Simulation summary

Formula  System  Method  Remark  Result
a-In-Ga-O (cation ratio In:Ga = 1:5)  12 non-hydroxyl O atoms (those within 4 Å of the defect) at interstitial H (charge +1; as a hydroxyl; nearest metals Ga at 2.5 Å, In at 2.6 Å, Ga at 2.6 Å, In at 2.6 Å and Ga at 2.7 Å)  r2SCAN  not checked against measurements; a learned potential made the glass; without the cell's charged background, about 0.2 eV higher per unit of positive charge  average initial-state O 1s BE shift vs. the same atoms in the defect-free cell 0.12 eV
InSb (F-43m) with C on 6.25% of the Sb sites (9.0×10²⁰ cm⁻³)  periodic array of neutral dopants, at the undoped r2SCAN+rVV10 lattice, no spin-orbit coupling  r2SCAN  not checked against measurements; the doped cell's gap is inverted  ΔE_VBM (doped minus undoped, host cores aligned) 0.016 eV; unfolded spectral weight of the valence band maximum 93 %; atom-projected weight of C at the valence band edge EV 2.6 %; doping-induced conduction band edge shift (aligned at the host cores) -0.327 eV; retained spectral weight at the conduction band minimum (CBM) 87 %; C contribution to the conduction band minimum 4.1 %
ZnO(0001) (wurtzite, hydroxylated, 5.6 bridging OH/nm²)  F atom (bonded to Zn of the surface) of reacted ClF3 (split into ClF2 (on O and Zn) and F (on Zn)), surface concentration Γ = 0.92 nm⁻²  PBEsol ΔSCF on r2SCAN+rVV10 geometries  not checked against measurements; the slab has an unscreened polarization field; other products may be lower  core-level F 1s binding-energy shift relative to F bonded to Cl in gaseous ClF3, a mean over 3 such atoms -6.41 eV
reaction Rh(C2H4)2(acac)* → Rh(C2H4)(acac)* + C2H4* on Rh(111) precovered with 10.2 Si per nm²  1.57 nm² cell, acac: acetylacetonate  rev-vdW-DF2  this method missed its lab check on clean surfaces' barriers; no saddle was found on the path; the clean surface's value is doubtful; further bonds break past the saddle; it binds differently on the clean surface  highest energy along the proposed pathway minus the clean-surface value, both relative to the gas phase -0.97 eV